We ran BEEF-vdW on a (001)-oriented surface of orthorhombic In2IrBa [Cmcm, No. 63] (film 12.1 angstroms in thickness) (remark: doubtful: it includes the strain energy of another functional's geometry) and found that its γ_surf is 0.72 J m-2.
When a (10-10)-oriented surface of hexagonal In3CuPd2La3 [P-62m, No. 189] (film 19.7 angstroms in thickness) is calculated with r2SCAN+SOC (remark: doubtful: it includes the strain energy of another functional's geometry), the γ_surf is 1.14 J m-2.
We ran EAM (force field) on the (0001) surface of TaW2Mo2 [R-3m] (4.6 Å film) and found that its γ_surf is 2.71 J m-2.
When a (001)-oriented surface of scheelite VTmO4 (film 5.5 angstroms in thickness) is calculated with DFT (PBEsol), the γ_surf is 0.69 J m-2.
We ran hybrid DFT (HSE06) on a (100)-oriented surface of tetragonal Cr4Mo [I4/m, No. 87] (film 12.9 angstroms in thickness) (remark: doubtful: it includes the strain energy of another functional's geometry) and found that its γ_surf is 3.64 J m-2.
We ran AM05 on a (110)-oriented surface of monoclinic Fe2La2P2N [C2/m, No. 12] (film 10.4 angstroms in thickness) (remark: doubtful: it includes the strain energy of another functional's geometry) and found that its γ_surf is 1.62 J m-2.
When a (11-20)-oriented surface of trigonal Al2CuRu3 [P-3m1, No. 164] (film 8.4 angstroms in thickness) is calculated with DFT (r2SCAN), the γ_surf is 2.32 J m-2.
We ran SevenNet-l3i5 (machine-learned potential) on a (10-10)-oriented surface of hexagonal Pt2Ca [P63/mmc, No. 194] (film 9.3 angstroms in thickness) and found that its γ_surf is 1.00 J m-2.
We ran DFT (PBEsol) on a (110)-oriented surface of tetragonal Pt5Co3 [P4/mmm, No. 123] (film 9.5 angstroms in thickness) and found that its γ_surf is 2.51 J m-2.
We ran DFT (PBEsol) on a (11-20)-oriented surface of rhombohedral Ge2HfTiO6 [R3m, No. 160] (film 5.6 angstroms in thickness) and found that its γ_surf is 0.54 J m-2.
When a (11-20)-oriented surface of rhombohedral In4Ag2RhBa [R-3m, No. 166] (film 9.2 angstroms in thickness) is calculated with PET-OMat-S (machine-learned potential), the γ_surf is 0.55 J m-2.
When a (010)-oriented surface of monoclinic Nb2TaHf3C6 [C2/m, No. 12] (film 14.4 angstroms in thickness) is calculated with DFT (r2SCAN), the γ_surf is 3.49 J m-2.
We ran vdW-DF-cx on a (010)-oriented surface of monoclinic Sr2ZnNBi [P21/m, No. 11] (film 4.2 angstroms in thickness) (remark: doubtful: it includes the strain energy of another functional's geometry) and found that its γ_surf is 0.83 J m-2.
When the (11-20) surface of Au2In2SnBi [R3m] (9.3 Å film) is calculated with hybrid DFT (HSE06) (remark: doubtful: it includes the strain energy of another functional's geometry), the γ_surf is 0.56 J m-2.
We ran DFT (r2SCAN) on the (11-20) surface of Zr2GaC [R-3m] (9.9 Å film) and found that its γ_surf is 2.26 J m-2.
When a (100)-oriented surface of tetragonal Cu2Mg2Ca [I4/mmm, No. 139] (film 6.2 angstroms in thickness) is calculated with hybrid DFT (HSE06) (remark: doubtful: it includes the strain energy of another functional's geometry), the γ_surf is 0.80 J m-2.
We ran DFT (PBEsol) on a (100)-oriented surface of orthorhombic HfSr2S4 [Pbam, No. 55] (film 14.6 angstroms in thickness) and found that its γ_surf is 0.86 J m-2.
We ran DFT (PBEsol) on a (001)-oriented surface of cubic PtBaGe [P213, No. 198] (film 6.7 angstroms in thickness) and found that its γ_surf is 0.98 J m-2.
When the (110) surface of ZrPtCuAl [F-43m] (6.7 Å film) is calculated with DFT (r2SCAN), the γ_surf is 1.68 J m-2.
We ran r2SCAN+SOC on a (110)-oriented surface of tetragonal TaHfC2 [P4/nmm, No. 129] (film 9.0 angstroms in thickness) (remark: doubtful: it includes the strain energy of another functional's geometry) and found that its γ_surf is 1.63 J m-2.
When the (101) surface of ScCuOS [P4/nmm] (6.6 Å film) is calculated with DFT (PBEsol), the γ_surf is 0.50 J m-2.
When the (101) surface of PdS [P42/mmc] (15.1 Å film) is calculated with PET-MAD-S 1.6 (machine-learned potential), the γ_surf is 0.87 J m-2.
We ran SevenNet-0 (machine-learned potential) on a (11-20)-oriented surface of rhombohedral AlZn3 [R-3m, No. 166] (film 5.6 angstroms in thickness) and found that its γ_surf is 0.76 J m-2.
We ran DFT (r2SCAN) on a (001)-oriented surface of monoclinic Mg2GeSi2O8 [C2/m, No. 12] (film 15.2 angstroms in thickness) and found that its γ_surf is 1.72 J m-2.
We ran MACE-MPA-0 (machine-learned potential) on a (110)-oriented surface of cubic RuCaBa2O6 [Fm-3m, No. 225] (film 5.9 angstroms in thickness) (remark: not the ground state) and found that its γ_surf is 0.88 J m-2.
We ran DFT (PBEsol) on a (001)-oriented surface of tetragonal Rh2Ir [I41/amd, No. 141] (film 17.1 angstroms in thickness) and found that its γ_surf is 3.18 J m-2.
When a (100)-oriented surface of monoclinic Al5Ni4Co [C2/m, No. 12] (film 11.7 angstroms in thickness) is calculated with SCAN+rVV10 (remark: doubtful: it includes the strain energy of another functional's geometry), the γ_surf is 2.44 J m-2.
We ran hybrid DFT (HSE06) on the (100) surface of ThPt2B2C [I4/mmm] (3.8 Å film) (remark: doubtful: it includes the strain energy of another functional's geometry) and found that its γ_surf is 1.96 J m-2.
When a (001)-oriented surface of monoclinic Nb2Ti3C4 [C2/m, No. 12] (film 13.1 angstroms in thickness) is calculated with DFT (PBEsol), the γ_surf is 2.63 J m-2.
When the (11-20) surface of Hf2TiNbN4 [R3m] (4.7 Å film) is calculated with DFT (r2SCAN), the γ_surf is 2.77 J m-2.
When a (11-20)-oriented surface of rhombohedral In3Se [R-3m, No. 166] (film 9.8 angstroms in thickness) is calculated with DFT (PBEsol), the γ_surf is 0.42 J m-2.
When a (110)-oriented surface of β-Ni2P2O7 (film 9.9 angstroms in thickness) is calculated with BEEF-vdW (remark: not the ground state; doubtful: it includes the strain energy of another functional's geometry), the γ_surf is 0.37 J m-2.